First-principles data

With PBEsol, we obtain for CdZn3S3Se in Cm, #8 (with the lattice vectors of MgZn3S3Se) a bulk modulus of 77 GPa.